r2SCAN predicts that Sc₂Se₃ (space group Pnma) has an orientationally averaged effective hole mass (harmonic average) of 0.526 m₀.
PBE gives In₂GaAlN₄ (space group P3m1) an orientationally averaged effective hole mass (harmonic average) of 0.245 m₀.
PBE gives MgCoO₂ (space group Pmn2₁) (remark: doubtful: the gap is so narrow that the bands may be inverted) an orientationally averaged effective hole mass (harmonic average) of 2.936 m₀.
r2SCAN gives Ga₂ScAlO₆ (space group P1) (+1.5% (100) biaxial strain, out-of-plane dimension fixed) an orientationally averaged effective hole mass (harmonic average) of 3.549 m₀, an E_strain of 5.611 meV/atom and a direction-averaged in-plane stress σ_ip (positive for tension) of 5.403 GPa.
mBJ gives wurtzite AlN (space group P6₃mc) (uniaxial [0001] strain of +1%) an orientationally averaged effective hole mass (harmonic average) of 0.792 m₀.
PBE gives LaScS₃ (space group Pnma) (-0.75% (010) biaxial strain) an orientationally averaged effective hole mass (harmonic average) of 0.445 m₀.
PBEsol gives ScCa₂BiO₆ (space group P4/mmm) (remark: doubtful: the gap is so narrow that the bands may be inverted) an orientationally averaged effective hole mass (harmonic average) of 0.765 m₀.
PBE predicts that ZnSb2TiS6 (space group R3) has an orientationally averaged effective hole mass (harmonic average) of 0.619 m₀.